PET-OMat-S (machine-learned potential) run on orthorhombic TaZn2 in Cmmm, +1.6% uniaxial strain along [001], other dimensions held finished: E(ε) − E(0) = 2.695 meV/atom, tension-positive uniaxial stress = 3.578 GPa
MACE-MPA-0 (machine-learned potential) run on monoclinic NbW3CN3 in Cm, -3% biaxial strain in the (001) plane finished: E(ε) − E(0) = 41.59 meV/atom, mean in-plane stress σ∥ (positive = tensile) = -21.99 GPa
MACE-MPA-0 (machine-learned potential) run on monoclinic TiSi2O6 in C2, +1% uniaxial strain along [010] finished: E(ε) − E(0) = 0.302 meV/atom, tension-positive uniaxial stress = 0.629 GPa
EAM (force field) run on bcc Fe in Im-3m, +2.4% uniaxial strain along [001] finished: E(ε) − E(0) = 2.966 meV/atom, tension-positive uniaxial stress = 3.546 GPa
rev-vdW-DF2 run on orthorhombic ordered Ta0.5Nb0.5P in Imm2, +3% biaxial strain in the (001) plane finished: E(ε) − E(0) = 33.21 meV/atom, mean in-plane stress σ∥ (positive = tensile) = 10.72 GPa
PET-MAD-S 1.6 (machine-learned potential) run on cubic ordered Al0.25Ga0.75P in P-43m, +1.2% biaxial strain in the (001) plane finished: E(ε) − E(0) = 2.203 meV/atom, mean in-plane stress σ∥ (positive = tensile) = 1.445 GPa
DFT (PBE) run on trigonal Si3Ge2Sn in P3m1, +3.6% biaxial strain in the (0001) plane finished: E(ε) − E(0) = 26.85 meV/atom, mean in-plane stress σ∥ (positive = tensile) = 4.662 GPa
MACE-MPA-0 (machine-learned potential) run on orthorhombic AlB2N3 in Imm2, +1.5% shear strain between [010] and [001] finished: E(ε) − E(0) = 1.191 meV/atom, shear stress = 3.474 GPa
revPBE run on tetragonal ZnCu2 in I4/mmm, +2% biaxial strain in the (001) plane, other dimensions held (remark: doubtful) finished: E(ε) − E(0) = 6.727 meV/atom
GFN1-xTB (tight binding) run on rhombohedral Co3NiSi8 in R-3m, -2% biaxial strain in the (0001) plane finished: E(ε) − E(0) = 7.795 meV/atom, mean in-plane stress σ∥ (positive = tensile) = -4.498 GPa
DFT (PBEsol) run on In3GaN4 in P3m1, +1% biaxial strain in the (0001) plane, other dimensions held finished: E(ε) − E(0) = 2.702 meV/atom, mean in-plane stress σ∥ (positive = tensile) = 3.148 GPa
DFT (PBEsol) run on monoclinic HfZr2Nb2N5 in Cm, +1.5% uniaxial strain along [010] (remark: doubtful) finished: E(ε) − E(0) = 2.972 meV/atom
MACE-MPA-0 (machine-learned potential) run on tetragonal SrMnBi2 in I-4m2, +2.25% uniaxial strain along [110] finished: E(ε) − E(0) = 2.126 meV/atom, tension-positive uniaxial stress = 0.978 GPa
DFT (PBE) run on Zr2Fe2AsI in R3m, +2.4% shear strain between [1-100] and [0001] finished: E(ε) − E(0) = 2.552 meV/atom, shear stress = 1.911 GPa
SevenNet-0 (machine-learned potential) run on orthorhombic Pb2Ti2P3F3 in Pmmm, -1.5% biaxial strain in the (001) plane finished: E(ε) − E(0) = 3.973 meV/atom, mean in-plane stress σ∥ (positive = tensile) = -2.506 GPa
DFT (PBEsol) run on rhombohedral Ga3Al2Sb3Bi2 in R3m, +2% biaxial strain in the (0001) plane finished: E(ε) − E(0) = 7.201 meV/atom, mean in-plane stress σ∥ (positive = tensile) = 1.910 GPa
PET-OMAD-S (machine-learned potential) run on antiperovskite Cr3GaN, -1.5% uniaxial strain along [111] finished: E(ε) − E(0) = 1.934 meV/atom, tension-positive uniaxial stress = -3.789 GPa
DFT (PBE) run on monoclinic LuScTa2Se8 in Cm, +3% biaxial strain in the (010) plane finished: E(ε) − E(0) = 9.959 meV/atom, mean in-plane stress σ∥ (positive = tensile) = 1.813 GPa
PET-OMAD-S+D3(BJ) (machine-learned potential) run on monoclinic In2Ga4P5As in Cm, -2.4% uniaxial strain along [100] finished: E(ε) − E(0) = 3.957 meV/atom, tension-positive uniaxial stress = -2.382 GPa
EAM (force field) run on tetrataenite (NiFe), -2% biaxial strain in the (001) plane finished: E(ε) − E(0) = 5.292 meV/atom, mean in-plane stress σ∥ (positive = tensile) = -4.423 GPa
PET-OMat-S (machine-learned potential) run on Na2Pd3Ni3Ge4 in P6/mmm, +0.5% uniaxial strain along [0001] finished: E(ε) − E(0) = 0.166 meV/atom, tension-positive uniaxial stress = 0.647 GPa
PBE+D3(BJ) run on orthorhombic ordered Mg0.5Zn0.5O in Pmn21, +3% uniaxial strain along [010], other dimensions held finished: E(ε) − E(0) = 3.920 meV/atom, tension-positive uniaxial stress = 3.966 GPa
PET-MAD-S 1.6 (machine-learned potential) run on trigonal ordered Mg0.25Cd0.5Zn0.25S in P3m1, -3.6% uniaxial strain along [11-20] finished: E(ε) − E(0) = 5.689 meV/atom, tension-positive uniaxial stress = -2.172 GPa
PET-OMat-S (machine-learned potential) run on orthorhombic ordered Ta5Ge1.5Si1.5 in Fmm2, +1% uniaxial strain along [100] finished: E(ε) − E(0) = 1.584 meV/atom, tension-positive uniaxial stress = 3.076 GPa
Stillinger-Weber (force field) run on cubic CdTe, -1% uniaxial strain along [001] finished: E(ε) − E(0) = 0.347 meV/atom, tension-positive uniaxial stress = -0.321 GPa
PET-MAD-S 1.6 (machine-learned potential) run on Sb2Te3, two-dimensional structure, -0.5% biaxial strain in its plane finished: E(ε) − E(0) = 0.322 meV/atom, mean in-plane 2D stress (positive = tensile) = -0.328 N/m
PET-MAD-S 1.6 (machine-learned potential) run on triclinic Si6Ge3CSn2 in P1, +1% biaxial strain in the (010) plane finished: E(ε) − E(0) = 2.193 meV/atom, mean in-plane stress σ∥ (positive = tensile) = 1.653 GPa
rev-vdW-DF2 run on monoclinic ordered W0.5Mo0.5O3 in Pm, +2% biaxial strain in the (001) plane, other dimensions held finished: E(ε) − E(0) = 9.026 meV/atom, mean in-plane stress σ∥ (positive = tensile) = 5.727 GPa
SevenNet-l3i5 (machine-learned potential) run on tetragonal NaCuO in I4/mmm, -3% biaxial strain in the (100) plane finished: E(ε) − E(0) = 6.504 meV/atom, mean in-plane stress σ∥ (positive = tensile) = -2.328 GPa
DFT (PBE) run on orthorhombic RuNiSnSi in Pmn21, +2.4% biaxial strain in the (100) plane (remark: doubtful) finished: E(ε) − E(0) = 6.753 meV/atom
PET-MAD-S 1.6 (machine-learned potential) run on monoclinic Ge2Bi2Te5 in Cm, +2.25% uniaxial strain along [100] finished: E(ε) − E(0) = 2.306 meV/atom, tension-positive uniaxial stress = 0.990 GPa
EAM (force field) run on tetragonal FeCoNi in I4mm, +2% biaxial strain in the (100) plane finished: E(ε) − E(0) = 7.660 meV/atom, mean in-plane stress σ∥ (positive = tensile) = 5.299 GPa